Simulation summary

substitutional Ge at a site 1.8 Å below the Cu(100) surface was studied in r2SCAN+rVV10 on rescaled rev-vdW-DF2 geometries (remark: the same calculation in rev-vdW-DF2 missed its lab check on pure metals), where its formation energy of substitutional Ge on the Cu site (referenced to the elemental solids) equals 0.12 eV and its ΔE$_{seg}$ (this site minus the equivalent site at 5.4 Å depth) equals 0.15 eV.
one Mg-for-Si substitution 4.1 Å deep in NbSi$_{2}$(10$\bar{1}$2) with Si termination was studied in r2SCAN+rVV10 on rescaled rev-vdW-DF2 geometries (remark: the same calculation in rev-vdW-DF2 missed its lab check on pure metals), where its formation energy of substitutional Mg on the Si site (referenced to the elemental solids) equals 1.65 eV.
Mg in place of one Ni atom 0.5 Å below the Ni/Si-terminated NiSi(111) surface (axes b < a < c) was studied in RPBE on rescaled rev-vdW-DF2 geometries (remark: the same calculation in rev-vdW-DF2 missed its lab check on pure metals; a host atom moved far off its site), where its formation energy of substitutional Mg on the Ni site, referenced to solid Mg and ferromagnetic solid Ni equals 0.35 eV and its ΔE$_{seg}$ (this site minus the equivalent site at 4.0 Å depth) equals -2.07 eV.
carbon incorporated at one Si lattice site 2.5 Å beneath the Si-terminated (112) surface of WSi$_{2}$ (tetragonal) was studied in rev-vdW-DF2 (remark: this method missed its lab check on pure metals), where its substitution energy of C for Si (C referenced to gas-phase CH$_{4}$ minus 2 H$_{2}$, Si to solid Si) equals 3.32 eV and its ΔE$_{seg}$ (this site minus the equivalent site at 4.4 Å depth) equals -1.10 eV.
Within r2SCAN+rVV10 on rescaled rev-vdW-DF2 geometries, substitutional Ta at a site 4.5 Å below the Pd(111) surface (remark: the same calculation in rev-vdW-DF2 missed its lab check on pure metals) is found to have a formation energy of substitutional Ta on the Pd site (referenced to the elemental solids) of -3.24 eV.
Within r2SCAN+rVV10 on rescaled rev-vdW-DF2 geometries, stepped Rh(211) with one Rh atom at a depth of 0.7 Å replaced by Ta (remark: the same calculation in rev-vdW-DF2 missed its lab check on pure metals; the slab may have a lower magnetic state) is found to have a formation energy of substitutional Ta on the Rh site (referenced to the elemental solids) of -2.09 eV and a ΔE$_{seg}$ (this site minus the equivalent site at 4.5 Å depth) of -0.14 eV.
Within BEEF-vdW on rescaled rev-vdW-DF2 geometries, Cl in place of one Ta atom 0.8 Å below the Si-terminated TaSi2(10-12) surface (Cl relaxes off the site) (remark: the same calculation in rev-vdW-DF2 missed its lab check on pure metals; metastable, as the impurity lies over 1 eV lower away from the site) is found to have a ΔE for host + HCl(g) → host with Cl replacing one Ta + ½ H$_{2}$(g) + Ta(s) of 1.96 eV and a ΔE$_{seg}$ (this site minus the equivalent site at 4.2 Å depth) of -3.96 eV.
Al in place of one Cu atom 3.5 Å below the Al-terminated θ-CuAl2(001) surface was studied in rev-vdW-DF2 (remark: this method missed its lab check on pure metals), where its formation energy of substitutional Al on the Cu site (referenced to the elemental solids) equals 0.87 eV.